Calculated properties

HSE06 gives Ag2Cd4InGaSe8 in Amm2 a ΔE_mix vs. I-42m AgCd₂GaSe₄ and I-42m AgCd₂InSe₄ of 2.950 meV/atom.